## Ru(10-15) with adsorbed CH3C(CH)CHC(CH2)CH2
rev-vdW-DF2 results
d(C_ads–Ru_surf), shortest: 2.08 Å
r_max(C–C), adsorbate-internal bonds: 1.50 Å